First-principles data

HSE06 gives Ba2GeBi2 (space group C2/m) a theoretical E_g of 0.00 eV.
vdW-DF3-opt1 gives the (100) surface of MgPt5Ag2 (space group I4/mmm) (3.9 Å film) a theoretical E_g of 0.00 eV.
v2-sregTM predicts that the (101) surface of BaSr2In3 (space group P4/mmm) (film 7.7 angstroms in thickness) has a theoretical E_g of 0.00 eV.
HSE12s gives Ca2Ta3NbRu6 (space group I4mm) a theoretical E_g of 0.00 eV.
HSE06 predicts that Sn2Te5 (space group C2/m) has a theoretical E_g of 0.94 eV.
HISS predicts that the (110) surface of Mg3TiNi4 (space group P4/mmm) (film 6.3 angstroms in thickness) has a theoretical E_g of 0.00 eV.
HSEsol gives Ti3Ru3Ni2Al2 (space group Amm2) a theoretical E_g of 0.00 eV.
HSE06 gives the (110) surface of Cs2SrZn2Se4 (space group C2/m) (film 12.2 angstroms in thickness) a theoretical E_g of 2.93 eV.
HSE06 gives the (11-20) surface of AuInSb (space group P3m1) (8.1 Å film) a theoretical E_g of 0.00 eV.
HSE06 gives CuAlGe (space group F-43m) a theoretical E_g of 0.00 eV.
PBEsol predicts that Cs2TaCl4I2 (space group I4/mmm) (remark: doubtful: a missing or small moment may come from starting with too little spin, or none) has a theoretical E_g of 0.00 eV.
r²SCAN gives La2Ni3MnSi4 (space group P-4m2) a theoretical E_g of 0.00 eV.